crystal; case; functional; remark; result
a-InZnO (In:Zn = 5:1); "In atom (bonded to 5 O; 3.85 Å from the defect) at an O vacancy with one H 2.8 Å away (charge -1; as H on metal; the missing O was bonded to 3 In; the metals nearest to the vacant site are In at 1.5 Å, In at 1.9 Å, In at 2.3 Å, In at 2.8 Å and In at 3.4 Å)"; r2SCAN; "such values missed their lab check, which had only other elements; a learned potential made the glass; metals trap two of the electrons, and in HSE06 such forms are almost never as stable as charge +1"; "quadrupole coupling C_Q of ¹¹⁵In 85 MHz; field-gradient asymmetry η 0.46"
amorphous form of In2O3; "In atom (bonded to 6 O; 2.73 Å from the defect) at interstitial H (charge -1; as a hydroxyl; nearest metals In at 2.5 Å, In at 2.6 Å, In at 2.7 Å, In at 2.9 Å and In at 3.0 Å)"; LAK on r2SCAN geometries; "such values missed their lab check, which had only other elements; a learned potential made the glass; it may ionize in a larger cell; metals trap two of the electrons, and in HSE06 such forms are almost never as stable as charge +1"; quadrupole coupling C_Q of ¹¹⁵In -159 MHz
amorphous In-Ga oxide (In:Ga = 3:1); In atom (bonded to 7 O at 2.08 to 2.64 Å), defect-free, quenched sample 8; HSE06 on r2SCAN geometries; "such values missed their lab check, which had only other elements; a learned potential made the glass"; quadrupole coupling C_Q of ¹¹⁵In -142 MHz
a-InGaO (In:Ga = 2:1); "In atom (bonded to 5 O; to 6 O without the defect; 3.01 Å from the defect) at interstitial H (charge +1; as a hydroxyl; nearest metals In at 2.3 Å, Ga at 2.4 Å, Ga at 2.7 Å, In at 3.0 Å and In at 3.2 Å)"; LAK on r2SCAN geometries; "such values missed their lab check, which had only other elements; a learned potential made the glass"; quadrupole coupling C_Q of ¹¹⁵In -199 MHz